Computed values

Compound & System & Method & Lowest spin population (Hirshfeld) on an individual dimethylamide ligand & Maximum spin population on an individual dimethylamide ligand from Hirshfeld analysis \\
\hline
gaseous InCl(NMe2)2⁺ & doublet, cation of: chlorobis(dimethylamido)indium & ωB97X-D3(BJ) & 0.01 & 0.97 \\